First-principles data

* Sc4ZnC2Pb in P-6m2: DFT-r2SCAN DOS near EF (about ±0.2 eV) 0.635 states/eV per atom, G_Hill 43.86 GPa, E_Hill 112.6 GPa, elastic modulus C11 184.7 GPa, elastic modulus C12 60.08 GPa, elastic modulus C13 37.26 GPa
* Zr2PbP in P63/mmc, -1.5% biaxial strain in the (10-10) plane: DFT-HSE06 (remark: doubtful: the average over energy may be far from the value at the Fermi level itself, and can even change the other way) DOS near EF (about ±0.2 eV) 0.549 states/eV per atom
* alpha-tantalum hemicarbide in #164, shear strain of +3.38% between the [1-100] and [0001] directions: MS2 (remark: doubtful: the k-mesh, or the interpolation on it, may be too coarse) DOS near EF (about ±0.2 eV) 0.242 states/eV per atom
* Sc-Cu-In compound Sc2CuIn3 in #156: AM05 DOS near EF (about ±0.2 eV) 0.306 states/eV per atom
* NiTaNb2W4 in C2/m, -2% biaxial strain in the (001) plane: DFT-r2SCAN DOS near EF (about ±0.2 eV) 0.749 states/eV per atom, energy relative to the unstrained structure 16.42 meV atom⁻¹, average in-plane stress (σxx + σyy)/2 (tensile > 0) -8.264 GPa
* Y-Ag-Al compound YAgAl in #187: DFT (LDA) DOS near EF (about ±0.2 eV) 0.547 states/eV per atom
* Al2Cu in I41/amd: DFT-r2SCAN DOS near EF (about ±0.2 eV) 0.311 states/eV per atom, energy per atom referenced to the I4/mcm structure 67.90 meV atom⁻¹
* Cr-Ru-Sn compound CrRu6Sn in #123: DFT-PBEsol DOS near EF (about ±0.2 eV) 1.294 states/eV per atom
* V-Cr-Pt compound VCrPt6 in #123, (001) in-plane biaxial strain of -0.75%: DFT-HSE06 (remark: doubtful: the cells may be in different spin or electronic states, so their differences needn't come from the stated change) DOS near EF (about ±0.2 eV) 0.605 states/eV per atom, spin polarization around the Fermi energy 25.98 %, maximum local spin moment 3.494 Bohr magnetons, energy relative to the unstrained structure 0.927 meV atom⁻¹
* Cu-Ni-Sn compound Cu5NiSn2 in #160: DFT (LDA) DOS near EF (about ±0.2 eV) 0.309 states/eV per atom
* Ga2AlN2P in #156: DFT-r2SCAN DOS near EF (about ±0.2 eV) 0.047 states/eV per atom
* Zr2Mn2CSi2 in #139: PBEsol+SOC DOS near EF (about ±0.2 eV) 0.621 states/eV per atom, maximum local spin moment 0.850 Bohr magnetons, maximum on-site orbital magnetic moment (absolute value) 0.008 Bohr magnetons
* Au-Cu-In-Bi compound AuCuIn2Bi4 in #156: revTPSS (remark: doubtful) DOS near EF (about ±0.2 eV) 0.482 states/eV per atom
* Ti-Ni compound TiNi3 in #59: DFT (LDA) DOS near EF (about ±0.2 eV) 0.499 states/eV per atom
* Ca2NiAu3Ga4 in P-4m2, +3.6% biaxial strain in the (100) plane, other dimensions held: r2SCAN+rVV10 DOS near EF (about ±0.2 eV) 0.465 states/eV per atom, average in-plane stress (σxx + σyy)/2 (tensile > 0) 6.369 GPa
* Ge3Si3C4 in #160, at 4 gigapascals: MN15-L DOS near EF (about ±0.2 eV) 0.190 states/eV per atom
* Mg-Au compound MgAu8 in #139: DFT (LDA) DOS near EF (about ±0.2 eV) 0.331 states/eV per atom
* Zr-Ru-Pt compound Zr3Ru2Pt in #123, (001) in-plane biaxial strain of +1%: r2SCAN-L DOS near EF (about ±0.2 eV) 0.707 states/eV per atom, average in-plane stress (σxx + σyy)/2 (tensile > 0) 1.920 GPa
* Pt4ZrHfLi2La2 in #21: r2SCAN+SOC DOS near EF (about ±0.2 eV) 0.628 states/eV per atom
* Au6NiBi in P4/mmm, on the lattice of Pd6NiBi: DFT (LDA) DOS near EF (about ±0.2 eV) 0.355 states/eV per atom
* Mg-Y-Sn compound Mg2Y3Sn in #164: DFT-PBEsol DOS near EF (about ±0.2 eV) 0.746 states/eV per atom, G_Hill 28.59 GPa, E_Hill 72.96 GPa, elastic modulus C11 111.6 GPa, elastic modulus C12 34.28 GPa, elastic modulus C13 18.51 GPa
* Mn-Pd compound MnPd in #123, (001) in-plane biaxial strain of +1%: DFT-HSE06 (remark: not the ground state) DOS near EF (about ±0.2 eV) 0.281 states/eV per atom, spin polarization around the Fermi energy -21.49 %, maximum local spin moment 4.376 Bohr magnetons [experiment: unstrained MnPd (CuAuI type, P4/mmm): ordered moment = 4.4 μB (for Mn, 298 K, neutron diffraction)]
* molybdenum manganese indium carbide Mo3MnIn2C2 in #156: DFT-PBEsol DOS near EF (about ±0.2 eV) 0.578 states/eV per atom, spin polarization around the Fermi energy -32.37 %, maximum local spin moment 1.784 Bohr magnetons
* calcium mercury zinc silicide CaHgZnSi2 in #119: DFT-PBEsol DOS near EF (about ±0.2 eV) 0.185 states/eV per atom